Calculated properties

Q: What does OFR2 give for the point defect V_Tl⁰ in BaTl2Cr2O8 (R-3m) (simulation box of 26 atoms)?
A: The theoretical largest energy gap near the Fermi level is 2.357 eV and the theoretical ε(lowest unoccupied) − ε(highest occupied) is 0.000 eV.

Task: estimate the HSE06 result for a slab cut parallel to the (0001) plane of TaAlSi (thickness ≈ 11 Å, In substituted for the outermost Al).
Answer: theoretical VBM–CBM gap 0.00 eV

Q: What does HSE06 give for KIBr6 (P-1)?
A: The theoretical largest energy gap near the Fermi level is 2.733 eV and the theoretical ε(lowest unoccupied) − ε(highest occupied) is 2.733 eV.

Task: estimate the r²SCAN+SOC result for BaPd2Sb2 (P4/nmm).
Answer: density of electronic states g(E) within roughly 0.4 eV on either side of the Fermi level 0.502 states/eV per atom

Q: What does r²SCAN+D3(BJ) give for a sheet of CdSn2I6 (C2/m) (1 layer)?
A: The ionization potential (IP) is 5.89 eV.

Task: estimate the MS-B86bl result for LaTa4O12 (Im-3m).
Answer: density of electronic states g(E) within roughly 0.4 eV on either side of the Fermi level 0.381 states/eV per atom

Task: estimate the PBEsol result for the (11-20) surface of SnSi3CGe3 (R3m) (t_film = 5.7 Å).
Answer: surface energy 1.15 J/m²

Task: estimate the HSE06 result for P substituting for N (next to 4 Al) in Sc2Al3N5 (Imm2) (1 in 25) (remark: doubtful: it includes the strain energy of another functional's geometry).
Answer: energy of substitution 2.75 eV

Task: estimate the PET-OMat-S (machine-learned potential) result for the point defect Li_Mg in CaMgScIn (F-43m) (on 1 of 8 sublattice sites).
Answer: energy of substitution 0.03 eV

Q: What does LDA give for SnGeSb3O10 (C2) (remark: doubtful: the average over energy may be far from the value at the Fermi level itself, and can even change the other way)?
A: The density of electronic states g(E) within roughly 0.4 eV on either side of the Fermi level is 0.176 states/eV per atom.

Task: estimate the HSE06 result for Th2NSbO (I-4m2).
Answer: theoretical Eg (direct) 1.028 eV and direction-averaged hole mass mh (harmonic mean) 0.287 m₀

Q: What does r2SCAN give for the point defect Zn_As in Ba2Au2SnAs (P-6m2) (on 1 of 4 sublattice sites)?
A: The density of electronic states g(E) within roughly 0.4 eV on either side of the Fermi level is 0.473 states/eV per atom.

Q: What does MS2 give for a neutral Ba interstitial in Ba2Ga3Si (P-6m2) (24-atom cell)?
A: The density of electronic states g(E) within roughly 0.4 eV on either side of the Fermi level is 0.454 states/eV per atom.

Task: estimate the r2SCAN result for the (010) surface of Sr2Cu (Pnma) (t_film = 4.3 Å).
Answer: surface energy 0.54 J/m²

Q: What does PBEsol give for the point defect As_Pt in L10 CoPt (on 1 of 16 sublattice sites)?
A: The density of electronic states g(E) within roughly 0.4 eV on either side of the Fermi level is 1.185 states/eV per atom, the spin polarization near EF is -56.22 %, the net spin magnetisation per cell is 34.26 μ_B and the maximum local spin moment is 1.857 μ_B.

Q: What does r2SCAN give for the point defect C_N (site 7 of 8) in Ti5Cr3N8 (P4mm) (12.5% C doping)?
A: The density of electronic states g(E) within roughly 0.4 eV on either side of the Fermi level is 0.411 states/eV per atom, the spin polarization near EF is 13.89 %, the net spin magnetisation per cell is 7.141 μ_B and the maximum local spin moment is 2.427 μ_B.

Q: What does HSE06 give for the point defect Au_Ca⁰ (next to 4 Au, 8 Ca and 1 Sr) in SrCa2Au (P4mm) (simulation box of 32 atoms)?
A: The density of electronic states g(E) within roughly 0.4 eV on either side of the Fermi level is 0.707 states/eV per atom.

Task: estimate the PBEsol result for the (010) surface of KAlTi2O6 (C2/c) (t_film = 11.4 Å).
Answer: ionization potential (IP) 5.59 eV

Q: What does LDA give for the (100) surface of Ni2HfGe2 (P4/nmm) (7.5 Å film)?
A: The work function φ is 4.53 eV.

Task: estimate the DD-r²SCANH result for the point defect Sb_P⁰ (site 4 of 5) in B6P5Sb (Cm) (simulation box of 48 atoms).
Answer: theoretical largest energy gap near the Fermi level 1.210 eV and theoretical ε(lowest unoccupied) − ε(highest occupied) 1.210 eV

Task: estimate the PET-OMAD-S (machine-learned potential) result for Rh3Zn2Sb (P-3m1).
Answer: G_Hill 47.02 GPa, modulus of elasticity (Hill average) 129.7 GPa, C11 271.6 GPa, C12 142.6 GPa, C13 121.4 GPa and C33 294.0 GPa

Q: What does HSE12s give for an isolated sheet of SnMoSe3Te (Pm) (1L) (remark: doubtful)?
A: The work function φ is 5.67 eV.

Q: What does vdW-DF give for the point defect Ge_Ta in 2H-tantalum diselenide (P63/mmc) (on 1 of 8 sublattice sites) (remark: doubtful: it includes the strain energy of another functional's geometry)?
A: The energy of substitution is 2.95 eV.

Q: What does r²SCAN-L give for the point defect V_N⁰ in SrLaRh2N2 (P-4m2) (simulation box of 24 atoms)?
A: The density of electronic states g(E) within roughly 0.4 eV on either side of the Fermi level is 0.600 states/eV per atom.

Task: estimate the HISS+SOC result for the (001) surface of BiGaO3 (P21/c) (t_film = 11.3 Å).
Answer: ionization potential (IP) 6.91 eV

Task: estimate the r2SCAN result for the (010) surface of Ba2ZnSn (P21/m) (t_film = 14.4 Å).
Answer: ionization potential (IP) 2.51 eV

Task: estimate the r2SCAN result for the (100) surface of Ti3MoC4 (I4/mmm) (t_film = 6.4 Å).
Answer: mean nearest-neighbour (NN) spacing 2.102 Å, height difference between the highest and lowest nuclei in the film 4.431 Å and min. internuclear distance 1.976 Å

Q: What does HSE06 give for Al2Ga3P5 (Imm2)?
A: The theoretical VBM–CBM gap is 2.25 eV.

Q: What does PBEsol give for the (10-11) surface of CaAg2S2 (P-3m1) (9.5 Å film)?
A: The surface energy is 0.36 J/m².

Task: estimate the r²SCAN+rVV10 result for the point defect Au_Mg in Mg2Sn2P3As (C2) (on 1 of 12 sublattice sites).
Answer: energy of substitution 2.26 eV

Q: What does LDA give for HfAgAu3 (Amm2)?
A: The density of electronic states g(E) within roughly 0.4 eV on either side of the Fermi level is 0.426 states/eV per atom and the excess enthalpy over a mechanical mixture of I4/mmm HfAu4 and I4/mmm HfAg4 is -23.35 meV per atom.

Task: estimate the PBEsol result for the point defect V_Na⁰ (site 1 of 4) in sodium orthotitanate (Na4TiO4) (P-1) (36-atom supercell, referenced to the pure elements).
Answer: energy of formation 3.89 eV